First-principles data

crystal  symmetry  method  minimum first-shell coordination distance d_min of Ni [angstrom]  longest Ni–X distance (X = first-shell neighbor) [angstrom]
Sc3NiSi3  #12  GGA-PBEsol  2.281  2.388
Co2Ni3Si10  #12  GGA-PBE  2.331  2.371
Pt2Ni2SiGe3  #6  GGA-PBEsol  2.336  3.004
Ni2PAs  C2/m  GGA-PBEsol  2.245  2.609